cubic Ba₄CuNb₃O₁₂ (Im3̄m) by DFT-r2SCAN → nearest-neighbour Nb–O distance 1.91 Å, nearest-neighbour Cu–O distance 2.21 Å, nearest-neighbour Ba–O distance 2.91 Å
rhombohedral Ba₂SrZn₂Ga₂ (R3̄m) by r2SCAN+rVV10 (remark: metallic, and in good metals electrons carry most of the heat) → κ_e at room temperature (Wiedemann–Franz, r2SCAN) 8.3 W m-1 K-1, Pugh's ratio B/G 2.08, longitudinal speed of sound 2.55 km s⁻¹, speed of sound (transverse waves) 1.38 km s⁻¹, mean sound speed 1.54 km s⁻¹, Θ_D 144 K, minimum lattice thermal conductivity 0.29 W m-1 K-1